A complex of Mg replacing Al and Si replacing Al in corundum (Al2O3) (charge-state-specific ground-state geometry) was studied in r²SCAN (remark: not checked against measurements), where its relaxation volume in charge state 0 equals 0.9 Å³, its dE_f/dε for biaxial strain in the (001) plane, tension positive, q = 0 equals -21 meV/% and its strain derivative of the defect formation energy under uniaxial tension along [100], charge state 0 equals -8 meV/%.

Cu at the coincidence interface of Ir(111) with two sheets of graphene (one solute atom per 0.83 nm², matched at 13:16 surface cells, rotated by 13.9°, graphene strained by -0.5% and -0.5%) was studied in rev-vdW-DF2 (remark: not checked against measurements; an idealized interface, with no sites tried inside the graphene), where its min E_seg vs. substitutional solute in bulk Ir (E_seg < 0: segregation favored) equals -0.39 eV.

Within r²SCAN+rVV10, Re3 cluster adsorbed on the bare WC(0001) surface with W termination (most stable flat-lying geometry) is found to have a minimum intra-cluster Re-Re bond length of 2.62 Å, a closest contact with a surface W atom of 2.52 Å, an overall charge state of the cluster from Bader charge analysis of -1.12 e, a net Hirshfeld spin moment of the cluster of 1.8 μB and an E_adh (vs. isolated cluster at its as-adsorbed geometry, positive if bound) of 14.62 eV.

Within HISS, a Si-centred dangling bond with O₂Si back-bonds near the interface of SiO2 grown on Si(111) (1.4 Å into the amorphous SiO2 from interface 1, total charge 0, reaction: Si• + NH3 → Si-NH2 + H) (remark: one path at one site in one model; the bonds that change differ from those named; the released atom ends up bonded, not free; only one step of a longer route, starting from an intermediate; not checked against measurements) is found to have a TS energy referenced to the separated reactants, neutral dangling bond and gas-phase NH3 of -0.25 eV.

Within GGA-PBEsol, F at the Σ9 (114)[1-10] symmetric tilt grain boundary in fcc Ir (0.8 solute atoms per nm²) (remark: the same calculation in r2SCAN missed its lab check; a lower structure may exist) is found to have a most negative segregation energy among the sites, from the most stable site in bulk Ir (negative = attractive) of -1.57 eV.

A substitutional Os atom in cubic diamond (C) (charge -1, spin 1/2, about C3v symmetry, nucleus: Os with 12 C at 1.82 to 2.59 Å, part of the defect and with the most spin) was studied in r²SCAN on HSE06 geometries, where its net spin within the atom's Voronoi cell equals 0.229 electrons.

Within HISS, a complex of Zr replacing Ga and a Ga vacancy in monoclinic Ga2O3 (on Ga bonded to 4 O at 1.84 Å on average and Ga bonded to 4 O at 1.84 Å on average, magnetization 1 μB per cell at charge +1 and 2 μB per cell at charge 0, not the lowest-energy form at charge +1) (remark: it has rearranged away from the named sites; one charge is never the lowest (negative U); may be a broken-symmetry spin state; its two charges lie on unlike sites; such values missed their lab check) is found to have an effective vibrational quantum ħΩ at charge +1 along the generalized coordinate Q between charge states +1 and 0 of 30 meV, an energy released on relaxing charge state 0 from the equilibrium geometry of charge state +1 to its own of 1.63 eV, a HR factor, q = 0, starting at the q = +1 geometry of 40, an effective vibrational quantum ħΩ at charge 0 along the generalized coordinate Q between charge states +1 and 0 of 37 meV and a photoluminescence linewidth at 0 K for recombination of a conduction-band electron with the defect in charge state +1 of 0.62 eV.

Sr and Sn co-doped wurtzite AlN (8.33% and 8.33% of cation sites, respectively) (zero pressure, single Al40Sr4Sn4N48 SQS realization, uniform (no nucleation or domain walls) switching through the layered hexagonal structure) was studied in LDA (remark: not checked against measurements), where its polarization reversal barrier equals 265.7 meV per formula unit, its energy of the polarization-reversed state with respect to the starting state, for a fixed dopant arrangement equals 11.0 meV per formula unit and its spontaneous polarisation along c, taken as half the switched charge equals 127.9 μC cm⁻².

An ordered monolayer of the thiol C12H23F3S (R-SH → RS* + H*, R = 12,12,12-trifluorododecyl, H* on a surface anion) on ZrO2(-111) (monoclinic, clean surface) (coverage 4.51 molecules nm⁻², 2 per surface cell) was studied in optB88-vdW on rev-vdW-DF2 geometries (remark: this kind of calculation missed its lab check; such changes were mostly too negative; protons moved, so the layer isn't quite the equation's product), where its work function change upon coating (vacuum level shift, no band bending) equals 0.88 eV.

An O atom (neighbours In at 2.03 Å (which has 6 O), In at 2.07 Å (5 O), In at 2.15 Å (6 O); 2.72 Å from the defect) at an O vacancy holding one H (charge +1; as H on metal; the missing O was bonded to 2 In and 2 Ga; nearest metals Ga at 1.8 Å, Ga at 2.6 Å, In at 2.7 Å, Ga at 3.5 Å and Ga at 3.5 Å) in amorphous In-Ga-O with In:Ga = 2:1 was studied in r²SCAN ΔSCF (remark: not checked against measurements; a learned potential made the glass; includes a lasting rearrangement of the glass; without the cell's charged background, about 0.2 eV higher per unit of positive charge), where its O 1s BE shift vs. mean O BE of the defect-free film equals -0.36 eV.

iridium interstitial in amorphous LaAlO3 (-1 charge state, Fermi level at the middle of the gap, averaged over supercells using the most stable site in each) was studied in r²SCAN (remark: not checked against measurements; a learned potential made the glass), where its heat of solution relative to bulk Ir equals 3.64 eV and its solution energy relative to a free Ir atom equals -3.47 eV.

the bond-breaking step CH3OH* → CH3* + OH* on Ru(0001) with a pre-adsorbed (Cp) layer of 1.3 nm⁻² (1.59 nm² surface supercell) was studied in rev-vdW-DF2 (remark: this method missed its lab check on clean surfaces' barriers; a structure isn't fully relaxed; a lower path, on which other bonds change too, may exist), where its forward activation barrier from the adsorbed reactant equals 1.55 eV, its ETS − E(separately adsorbed products) equals 2.48 eV and its Ea,app (from the gas-phase reactant) equals 0.87 eV.

Within HSE06 on r²SCAN+rVV10 geometries, sphalerite-type GaN with Be and Ge occupying 25% and 25% of the cation sublattice, respectively (zero pressure, one Ga24Be12Ge12N48 SQS) (remark: this method missed its lab check) is found to have a theoretical energy gap (counting any defect levels) of 3.42 eV.

The etch step (*N)(*O)2Si(OH) + H2O(g) + H2O(g) → (*O)2Si(OH)2 + *NH + H2O(g) (H2O breaking the Si-N back bond, with a second H2O as the proton's relay) on a-Si2N2O (1.7 NH2 nm⁻², 3.4 OH nm⁻², 3.4 NH nm⁻²) (initial d(Si-O) = 1.62, 1.63, 1.63 Å and d(Si-N) = 1.71 Å at the reacting Si, 1.71 Å bond broken, cell area 1.18 nm²) was studied in rev-vdW-DF2//r²SCAN+rVV10 (remark: not checked against measurements; its edge-sharing tetrahedra may be unusually reactive; one patch of a glass that a learned potential made; one site of one small amorphous model; the surface is metastable, as it has a lower form), where its energy of the separated products relative to the separated reactants equals -0.25 eV, its reaction energy before product desorption (relative to isolated reactants) equals -0.86 eV and its desorption energy E_des of the volatile product equals 0.62 eV.

C_In substitutional defect at a 90° Shockley partial with P core in InP (space group F-43m) (Burgers vector 1/6⟨112⟩, line along ⟨110⟩, glide plane (111), core structure: glide set, with the double-period reconstruction, one defect per 16.7 Å of line) was studied in HSE06 on r²SCAN geometries (remark: the same calculation in r2SCAN missed its lab check in Si), where its Eb to the dislocation (Eb > 0 attractive), EF at midgap, q_core = 0, q_bulk = +1 equals 0.84 eV, its defect–dislocation interaction energy at defect charge q = +1, with attraction counted as positive equals 0.66 eV, its defect–dislocation interaction energy at defect charge q = 0, with attraction counted as positive equals 1.23 eV and its defect–dislocation interaction energy at defect charge q = -1, with attraction counted as positive equals 1.77 eV.

Within r²SCAN+rVV10, polar orthorhombic (Pca21) HfO2 with La on 6.25% of the cation sites and V on 6.25% of the cation sites (stress-free, one quasi-random Hf28La2V2O64 cell) (remark: not checked against measurements; uncertain, as one strain is very soft) is found to have a BH of 193 GPa and a polycrystalline shear modulus in the Hill approximation of 88 GPa.

The reaction Si-Si + HBr → Si-Br + H-Si of one molecule with one Si-Si bond in hydrogenated amorphous Si network (H12Si108) in which 10% of the atoms are H (for cleavage of one 2.43 Å bond selected for a low saddle-point energy, between the attacked Si (bonded to 4 Si) and the leaving Si (bonded to 4 Si, at 94°, 104° and 126° to the bond)) was studied in PBE0-D3(BJ) on r²SCAN+rVV10 geometries (remark: a learned potential made the glass), where its theoretical zone-center band gap of the bare supercell before adding the molecule equals 2.33 eV, its theoretical Γ-point band gap of the supercell in the pre-reaction complex equals 2.35 eV, its theoretical zone-center band gap of the transition-state supercell equals 2.36 eV and its theoretical Eg(Γ) of the product cell equals 2.35 eV.

Within r²SCAN ΔSCF on HSE06+D3(BJ) geometries, an O atom (bonded to 4 Hf at 2.08 to 2.41 Å; 4.6 Å from the defect's centre; 5.2 Å into the amorphous HfO2 from the other interface) at an O vacancy (charge +2; 4.2 Å into the amorphous HfO2 from the interface) in a stack of a-HfO2-coated WS2 monolayer (remark: atoms' shifts narrowly missed their lab check; one small model of the interface) is found to have an O 1s binding energy shift relative to the average inside the defect-free amorphous HfO2 of 0.78 eV.

Pd on Hf's site in HfN (space group Fm-3m) was studied in RPBE on r²SCAN geometries (remark: not checked against measurements), where its dissolution energy of Pd with elemental bulk Pd and Hf as reference states equals 3.39 eV.

A Ga atom (bonded to 4 O; 3.47 Å from the defect) at an O vacancy (charge 0; the missing O was bonded to 3 Ga; nearest metals Ga at 1.2 Å, Ga at 1.7 Å, Ga at 2.6 Å, Ga at 3.1 Å and Ga at 3.1 Å) in amorphous Ga-Zn-O with Ga:Zn = 5:1 was studied in LAK on r²SCAN geometries (remark: such values missed their lab check; a learned potential made the glass; includes a lasting rearrangement of the glass), where its ⁷¹Ga C_Q equals -15.9 MHz.

Within binary-encounter-Bethe (BEB) theory on G0W0 levels//ωB97X-D3(BJ), gaseous Mo(CO)2(N2) (name: dicarbonyl(dinitrogen)molybdenum) (remark: not checked against measurements) is found to have a Maxwellian EII rate coefficient at kT_e = 2 eV of 1.3e-15 m³/s, a Maxwellian EII rate coefficient at kT_e = 3 eV of 6.7e-15 m³/s, a Maxwellian EII rate coefficient at kT_e = 5 eV of 3.1e-14 m³/s and a Maxwellian EII rate coefficient at kT_e = 10 eV of 1.3e-13 m³/s.

Within r²SCAN on r²SCAN+rVV10 geometries, the reaction Ge-S + NH3 → Ge-NH2 + H-S of one molecule with one Ge-S bond in amorphous GeS2 (mean over 3 typical bonds) (remark: the same calculation in r2SCAN+rVV10 missed its lab check on reaction energies; a learned potential made the glass) is found to have an energy change on reaction, starting from the free gas and the gas-free glass (negative when favoured) of 0.84 eV.

Tl-doped 3C-SiC (F-43m) with 3.12% of the C sites substituted (1.5×10²¹ cm⁻³) (periodic array of neutral dopants, at the undoped r2SCAN lattice, no spin-orbit coupling) was studied in HSE06 on r²SCAN geometries (remark: not checked against measurements), where its theoretical mean energy of the second-lowest majority-spin in-gap impurity band relative to the VBM equals 1.89 eV, its theoretical lowest energy of the second-lowest majority-spin impurity band in the forbidden gap, measured from the valence-band maximum equals 1.70 eV, its theoretical top edge of the second-lowest spin-majority impurity band in the band gap relative to the valence band maximum equals 2.06 eV, its filling of the second-lowest spin-majority impurity band within the gap equals 100 %, its percentage of the second-lowest majority-spin gap impurity band residing on the Tl atom equals 30 % and its share of the second-lowest majority-spin intragap impurity band carried by the host atoms adjacent to the Tl dopant equals 24 %.

Within HSE06, a complex of a substitutional Au atom and Li at an interstitial site in c-Si (charge +1, spin 3/2, about C3v symmetry, nucleus: Li with 9 Si at 2.45 to 2.77 Å and 1 Au at 2.47 Å, part of the defect, 2.47 Å from the atom with the most spin) (remark: the ground state is unsure) is found to have a smallest-magnitude principal value of the ⁷Li hyperfine tensor of 4.38 MHz, an intermediate-magnitude principal value of the ⁷Li hyperfine tensor of 4.38 MHz and a ⁷Li A-tensor eigenvalue with the largest absolute value of 5.92 MHz.

An O atom (bonded to 2 In and 1 Zn; 3.93 Å from the defect) at an O vacancy holding one H (charge -1; as H on metal; the missing O was bonded to 4 In; nearest metals In at 2.0 Å, In at 2.5 Å, In at 2.5 Å, Ga at 2.7 Å and In at 3.2 Å) in amorphous indium gallium zinc oxide with an atomic ratio of In:Ga:Zn = 10:1:1 was studied in HSE06 on r²SCAN geometries (remark: such values missed their lab check; a learned potential made the glass; it may ionize in a larger cell; metals trap two of the electrons, and in HSE06 such forms are almost never as stable as charge +1; includes a lasting rearrangement of the glass), where its ¹⁷O quadrupolar coupling constant C_Q equals 2.86 MHz.

One Ar atom in amorphous Sc2O3 network (at one cell's bottleneck, in a ring of 4 Sc and 4 O atoms, centred 1.71 Å from the nearest atom of the undisturbed glass, closest contact Ar to O 2.35 Å, at the transition state) was studied in r²SCAN+rVV10 (remark: a learned potential made the glass; bonds of the glass change; a lower path may be missing), where its highest harmonic frequency from the guest-only partial Hessian equals 320 cm^-1 and its 2nd highest harmonic normal-mode frequency of the gas species with the glass network fixed equals 260 cm^-1.

Within r²SCAN, an O atom (bonded to 1 In, 1 Ga and 1 Zn at 1.83 to 2.10 Å) in amorphous indium gallium zinc oxide with an atomic ratio of In:Ga:Zn = 2:1:2 (quenched sample no. 7, free of defects) (remark: such values missed their lab check; a learned potential made the glass) is found to have a ¹⁷O quadrupolar coupling constant C_Q of 5.44 MHz and a quadrupolar asymmetry of 0.53.

A C atom (bonded to 2 H, C and S) of intact adsorbed EtSH on AlN(0001) slab with three F adatoms per four first-layer Al atoms (surface coverage 1.00 nm⁻²) was studied in r²SCAN+rVV10 (remark: the slab has an unscreened polarization field; a bond of the surface opens), where its C–H bond length equals 1.09 Å, its bond length d(C-C) equals 1.52 Å, its C–S bond length equals 1.84 Å and its vertical distance above the highest heavy atom of the adsorbate-free surface equals 1.4 Å.

Within r²SCAN, an O atom (bonded to 3 Ga; 2.94 Å from the defect) at an O vacancy holding one H (charge +1; as H on metal; the missing O was bonded to 3 Ga; nearest metals Ga at 1.6 Å, Ga at 2.2 Å, Ga at 2.7 Å, Zn at 3.2 Å and Ga at 3.5 Å) in amorphous Ga-Zn oxide (Ga:Zn = 2:1) (remark: not checked against measurements; a learned potential made the glass; without the cell's charged background, about 0.2 eV higher per unit of positive charge; with the core hole its sign may differ) is found to have an O 1s BE shift (initial state only) vs. mean O BE of the defect-free film of 0.30 eV and an O 1s BE shift (initial state only, same atom, defective minus pristine) of -0.07 eV.

perovskite-phase BaTiO3 with Sc occupying 1 of the Ti sites and F occupying 1 of the O sites in 8 formula units (most stable configuration found, fully relaxed, monoclinic Cm, pseudocubic a ≤ b ≤ c) was studied in LDA (remark: not checked against measurements), where its lattice parameter a equals 3.954 Å, its length of lattice vector b equals 3.954 Å, its c-axis length equals 4.002 Å, its V/Z equals 62.56 Å³, its average cation–anion–cation bond angle between linked octahedra equals 174.3 ° and its largest departure of a unit-cell angle from 90° equals 0.1 °.

Within RPBE, B migration along the N-terminated Cu(111)/TiN(111) coincidence interface (commensurate 4:3 interface supercell, rotated 30°, TiN strained -2.4%/-2.4%) (remark: the same calculation in r2SCAN missed its lab check; an idealized interface) is found to have a migration activation energy Em of the B interstitial along [-101] of 0.82 eV and a migration activation energy Em of the B interstitial along [1-21] of 0.82 eV.

Within rev-vdW-DF2, the elementary step Rh(hfac)(CO)2* → Rh(hfac)(CO)* + CO* on Si-precovered Rh(111) (10.2 Si/nm²) (1.57 nm² cell, hfac: hexafluoroacetylacetonate) (remark: this method missed its lab check on clean surfaces' barriers; the barrier may be too high, as the path starts above the reactants' lowest state; it binds differently on the clean surface) is found to have a transition-state energy relative to that on the clean surface, both referenced to the gas phase of 1.19 eV.